Computed values

Task: estimate the DFT (r2SCAN) result for the (100) surface of Y4AlSe3 (space group Pm-3m) (remark: on the Y2AlSe side of (100), next to Al and Y).
Answer: N2 dissociation barrier relative to the adsorbed molecule at the r2SCAN level 0.81 eV and r2SCAN final-state (FS) energy of N2 split into neighbouring adsorbates -3.30 eV

Q: What does DFT (r2SCAN) give for the (31-2) surface of Nb3Mo7 (space group C2/m) (remark: on (31−2), next to Mo and Nb)?
A: The N2 dissociation barrier relative to the adsorbed molecule at the r2SCAN level is 0.88 eV, the r2SCAN final-state (FS) energy of N2 split into neighbouring adsorbates is -4.17 eV and the ETS for N2 dissociation in r2SCAN is -1.417 eV.

Q: What does DFT (r2SCAN) give for the (111) surface of MnFeGa2 (space group P4/mmm) (remark: on (111), next to Fe, Ga and Mn)?
A: The N2 dissociation barrier relative to the adsorbed molecule at the r2SCAN level is 2.76 eV, the r2SCAN activation energy for N2 dissociation from the gas phase is 2.53 eV, the r2SCAN final-state (FS) energy of N2 split into neighbouring adsorbates is 1.22 eV and the ETS for N2 dissociation in r2SCAN is 2.531 eV.

Q: What does DFT (r2SCAN) give for the (001) surface of Mn4Co5Ga (space group P4/mmm) (remark: on (001), next to Co and Mn)?
A: The N2 dissociation barrier relative to the adsorbed molecule at the r2SCAN level is 1.46 eV, the r2SCAN activation energy for N2 dissociation from the gas phase is 1.19 eV, the r2SCAN final-state (FS) energy of N2 split into neighbouring adsorbates is -1.18 eV and the ETS for N2 dissociation in r2SCAN is 1.193 eV.